First-principles data

Calculations on one Sn adatom at the A step of Cu(111), the step with a square microfacet with PBEsol yield a total-energy difference, adatom at the base of the step minus adatom on the terrace of -0.895 eV.